{"formula": "ZrTaCoSi₂", "sg": "I4̄m2, no. 119", "xc": "HSE06", "total magnetic moment per atom [Bohr magnetons per atom]": 0.44}
{"formula": "HfNb₅C₃N₃", "sg": "P3m1, no. 156", "case": "neutral carbon-on-nitrogen antisite defect (site 2 of 3), cell size N_atoms = 48", "xc": "r2SCAN", "average outward breathing displacement of the defect's nearest neighbours [Å]": -0.013, "maximum change in position of a host atom [Å]": 0.020}
{"formula": "Ba3PdSn3", "sg": "P-1", "case": "neutral Pd vacancy, 28-atom cell", "xc": "r2SCAN", "remark": "doubtful: this method may have relaxed the cell to another structure than the given one", "electronic density of states near the Fermi level (within about 0.4 eV) [states/eV per atom]": 0.383}
{"formula": "Sr₈BiSb₂AsBr₄", "sg": "Pm, no. 6", "xc": "r2SCAN", "volume [A^3/atom]": 36.4}
{"formula": "Ti2CoNiSi2", "sg": "Pmc21", "case": "neutral Ni-on-Ti antisite (next to 4 Co, 2 Ni and 5 Si), 24-atom cell, from the pure elements", "xc": "mBEEF", "remark": "doubtful: it includes the strain energy of another functional's geometry", "formation enthalpy [eV]": 1.83}
{"formula": "YRu6P4", "sg": "P-6m2", "case": "neutral P-on-Ru antisite (11-fold site), 33-atom cell, from the pure elements", "xc": "LDA", "remark": "doubtful: it includes the strain energy of another functional's geometry", "formation enthalpy [eV]": 1.43}
{"formula": "Mo₂S₃Te", "sg": "P3̄m1, no. 164", "case": "selenium-for-tellurium substitution, 1 out of 6", "xc": "LDA", "remark": "doubtful: it includes the strain energy of another functional's geometry", "ΔE_sub [eV]": -1.04}
{"formula": "Ti4O5", "sg": "I4/m", "case": "W substituting for Ti, 1 in 16", "xc": "r2SCAN+SOC", "remark": "doubtful: it includes the strain energy of another functional's geometry", "ΔE_sub [eV]": 4.73}
{"formula": "K₂AgCoH₆", "sg": "P3̄m1, no. 164", "xc": "PBEsol", "a-axis length [Å]": 5.589, "unit-cell edge length c [Å]": 5.027}
{"formula": "Sr₂CuO₂Cl", "sg": "R3̄m, no. 166", "case": "bromine-for-chlorine substitution, 1 out of 4", "xc": "r2SCAN", "a-axis length [Å]": 4.020, "unit-cell edge length c [Å]": 27.69, "average distance from the dopant site to its 6 nearest neighbors [Å]": 3.193, "change in cell volume per atom [%]": 1.281}
{"formula": "PdNi₂P (001)", "sg": "Cmcm, no. 63", "case": "film thickness 9.7 Å", "xc": "HSE03", "remark": "doubtful: it includes the strain energy of another functional's geometry", "surface energy [J/m²]": 1.86}
{"formula": "Hf₂TaSe₃Te₃", "sg": "P3m1, no. 156", "case": "neutral selenium-on-tellurium antisite defect (site 3 of 3), relative to the pure elements, supercell of 36 atoms", "xc": "LDA", "remark": "doubtful: it includes the strain energy of another functional's geometry", "formation enthalpy [eV]": -0.76}
{"formula": "Ti₅GeSb₂", "sg": "I4/mcm, no. 140", "xc": "HSE06", "electronic density of states near the Fermi level (within about 0.4 eV) [states/eV per atom]": 0.571}
{"formula": "Na2UTe2O10", "sg": "C2/m", "case": "neutral Na interstitial, 30-atom cell", "xc": "HSE06", "remark": "doubtful: the run may have ended in a false, metastable or unconverged electronic or spin state", "theoretical maximum gap around the Fermi energy [eV]": 3.276, "theoretical energy gap between occupied and unoccupied states [eV]": 0.000, "net spin magnetisation per cell [Bohr magnetons]": 0.000, "highest spin magnetic moment among all atomic sites [Bohr magnetons]": 0.002}
{"formula": "Ag2CO3", "sg": "P21/m", "xc": "DD-r2SCANH", "theoretical maximum gap around the Fermi energy [eV]": 2.553, "theoretical energy gap between occupied and unoccupied states [eV]": 2.553, "measured": "band gap 2.5 eV (monoclinic)"}
{"formula": "Ca₃Mg₄Ge₄", "sg": "C2/m, no. 12", "xc": "optB88-vdW", "electronic density of states near the Fermi level (within about 0.4 eV) [states/eV per atom]": 0.157}
{"formula": "In3Ga2As2PSb2", "sg": "C2", "xc": "PET-OMat-S (machine-learned potential)", "G_Hill [GPa]": 26.37, "Young's modulus E in the Hill approximation [GPa]": 66.70, "highest zone-center phonon frequency of the computed cell [cm-1]": 291.7, "E_mix (ref. In₃Ga₂As₃Sb₂ and In₃Ga₂P₃Sb₂, both I4̄m2) [meV atom⁻¹]": 1.144, "Hill-averaged Poisson ratio": 0.265, "theoretical Vickers hardness (Hv, empirical model) [GPa]": 3.981}
{"formula": "K₂Sb₂SeTe₃", "sg": "P1, no. 1", "xc": "HSE06", "theoretical maximum gap around the Fermi energy [eV]": 1.540, "theoretical energy gap between occupied and unoccupied states [eV]": 1.540}
{"formula": "ZrVB₄", "sg": "P6/mmm, no. 191", "case": "yttrium-for-zirconium substitution, 1 out of 4", "xc": "r2SCAN", "reflectance (589 nm) [%]": 53.63, "589 nm refractive index": 2.932, "optical extinction coefficient at a wavelength of 589 nm": 3.136, "193 nm refractive index": 2.108, "optical extinction coefficient at a wavelength of 193 nm": 1.711}
{"formula": "Li2AgAsSe2S2", "sg": "Fmm2", "xc": "vdW-DF-C09", "remark": "doubtful", "average electron effective mass [m_e]": 0.45}
{"formula": "TiNbMoCo", "sg": "Imm2", "case": "(100) surface, 6.4 Å film", "xc": "PBEsol", "surface energy [J/m²]": 2.82}
{"formula": "Rh₅Pd (110)", "sg": "P4/mmm, no. 123", "case": "film thickness 7.6 Å", "xc": "HSE12s", "electronic density of states near the Fermi level (within about 0.2 eV) [states/eV per atom]": 1.280}
{"formula": "Cd₂Hg₃S₂Se₃", "sg": "Cm, no. 8", "xc": "AK13", "directionally averaged hole effective mass (harmonic mean) [m_e]": 0.268}
{"formula": "Rb₂Ba₃Cu₂Sb₂S₁₀", "sg": "C2/m, no. 12", "case": "neutral antimony-on-sulfur antisite defect (next to 1 Cu and 1 S), relative to the pure elements, supercell of 38 atoms", "xc": "PET-OMat-S (machine-learned potential)", "formation enthalpy [eV]": 1.63}